DFT results

## InPd6Fe in #123
r²SCAN results
lattice parameter a: 3.942 Å
unit-cell edge length c: 7.814 Å

## Pt2GeSi2 in P21/m
PBEsol results
lattice parameter a: 5.968 Å
b: 3.602 Å
unit-cell edge length c: 7.870 Å
ρ_calc: 10.20 g cm⁻³
mean nearest-neighbor separation: 2.410 Å
conventional unit cell angle β: 92.52 deg